Simulation summary

Q: What does r2SCAN+rVV10 give for neutral antisite Co on the Fe sublattice (CoFe) (next to 3 Co, 6 Fe, 3 Ni and 2 Pt) in Fe3CoPtNi (space group P3m1) (36-atom supercell)?
A: The density of states within about 0.4 eV of the Fermi energy is 0.633 states/eV per atom, the spin polarisation in the vicinity of the Fermi level is -58.89 %, the total magnetic moment per cell is 66.46 Bohr magnetons and the maximum site-projected spin moment is 2.955 Bohr magnetons.

Q: What does DFT-PBE give for HfZrTi2VN5 (space group Imm2)?
A: The density of states within about 0.4 eV of the Fermi energy is 0.482 states/eV per atom, the spin polarisation in the vicinity of the Fermi level is 14.85 % and the maximum site-projected spin moment is 1.113 Bohr magnetons.